DFT results

Al3Hf in I4/mmm, free-standing 0.81 nm diameter [100] nanowire, D022 structure, 12 atoms per repeat, as Al9Hf3 by r2SCAN → bond deficit of the ideal cut normalised to the bulk bond count (r_cut = 3.33 Å) 36 %, proportion of under-coordinated atoms in the unrelaxed, as-cut geometry 100 %
α-cristobalite SiO2(101) with 4.9 single silanols per nm², Hf atom (in C8H19HfN2O2; bonded to 2 N and 2 O, and to 2 O of the surface) of the adsorbed product of the step O-Hf(NEtMe)3* + AcOH → O-Hf(NEtMe)2(OAc)* + HNEtMe (earlier: Hf(NEtMe)4 binds at O-H and loses NEtMe as HNEtMe), coverage 0.61 per nm² by PBEsol ΔSCF on r²SCAN+rVV10 geometries (remark: not checked against measurements; the product may have lower forms; less sure for a transition metal in a compound) → Hf 4f7/2 BE shift (ref. Hf bound to 4 N in gaseous TEMAH) 0.92 eV
an O vacancy with added S near the interface of amorphous Al2O3 on amorphous SiO2, 0.6 Å into the amorphous Al2O3 from interface 1 by r2SCAN (remark: one site in one model; the glass itself may hold the carrier; includes a wider rearrangement of the stack; its depth differs with its charge; the same calculation in HSE06 missed its lab check) → +2/0 CTL referenced to the VBM of amorphous Al2O3 0.42 eV
H2O adsorbed on Al/Ru-terminated RuAl(110) by rev-vdW-DF2 → change in zero-point energy upon adsorption 0.07 eV, Bader charge on the adsorbate (net) 0.03 e, ΔWF on adsorption, 1.01 nm² per adsorbate -0.54 eV, highest harmonic vibrational frequency of the adsorbate 3696 cm^-1
(Nb, Li)-codoped rock-salt MgO (1 Nb and 3 Li replacing Mg, 16 formula units), lowest arrangement found, stress-free, space group Fmm2, pseudocubic axes a ≤ b ≤ c by PBEsol (remark: the same calculation in PBEsol on the r2SCAN+rVV10 structure missed its lab check) → optical dielectric constant ε_opt (E ∥ a) 3.49, optical dielectric constant along the b axis 3.49, optical-frequency dielectric constant for E ∥ c 3.49
fluorinated monoclinic ZrO2(-111), with 18.0 F per nm², reaction Zr* + F* + SiCl4(g) → ZrCl* + SiFCl3(g) at a top Zr atom (originally bonded to 6 F; already out on the surface, 6.4 Å from its lattice site), in a rebuilt form of the surface, 1.33 nm² cell by RPBE//r²SCAN+rVV10 (remark: not checked against measurements; the surface has many rebuilt forms, and lower ones may exist; the surface is metastable, as it has a lower form) → reaction energy of ligand uptake -0.14 eV
W(110) at a terrace loading of 0.9 F/nm², etch step *WO2F + *F → WO2F2(g) (the W is an adatom, and takes F from the terrace), 1.13 nm^2 surface supercell by transition-state theory on r²SCAN+rVV10 (remark: not checked against measurements; a higher saddle may lie on the way; the products lie above the transition state; the saddle may be that of another motion) → log10 k for crossing the barrier at 25 °C (k in s⁻¹) 8.5, log10 k for crossing the barrier at 250 °C (k in s⁻¹) 10.3, log10 k for crossing the barrier at 600 °C (k in s⁻¹) 11.2
first transition state in the aqueous oxidation of the Si-H bond of SiH(GeH3)(OH)-H (a cluster model of SiGe) by peracetic acid, 3 further explicit waters, etchant at 1 mol/L, multistep oxidation; at this point: Si-O forms and 2 H transfers by B3LYP-D4/C-PCM → Si-H bond distance (bond to the leaving group) 1.488 Å, unsigned wavenumber of the imaginary mode 544 cm^-1, bond-forming Si–O distance 1.996 Å, angle θ between the incipient bond and the bond to the leaving group (LG) 77 deg